When Cs2TiGe3O9 [#176] is calculated with r2SCANh, the formation energy is -2.24 eV/atom.
When NaMn2Cl6 [#5] is calculated with r²SCAN, the density is 2.93 g/cm³, the energy above competing phases is 64 meV/atom, the cohesive energy is 3.25 eV/atom and the states at Fermi level is 0.18 per eV per atom.
We ran HSE06+D3 on Th2OsI2 [#166] and found that its magnetic moment is 0.00 μB/atom.
We ran r2SCAN+U+rVV10 on Ac2NiO4 [P4/nmm] and found that its density is 8.96 g/cm³ and its energy above competing phases is 46 meV/atom.
When tetragonal RbCrF3 perovskite (compare: mixture) is calculated with PBE, the volume in PBE is 16.33 Å³ per atom, the formation energy in PBE is -2.481 eV per atom and the largest moment on an atom in PBE is 3.02 μB.
We ran r2SCAN+rVV10 on Cu4IBr2Cl [#6] and found that its density is 5.34 g/cm³ and its cohesive energy is 3.11 eV/atom.
When W3Si4N9 [#187] is calculated with PBE, the density is 7.24 g/cm³, the energy above competing phases is 46 meV/atom, the cohesive energy is 6.49 eV/atom and the states at Fermi level is 0.09 per eV per atom.
When Eu2RhPd [#225] is calculated with r²SCAN, the formation energy is -0.49 eV/atom.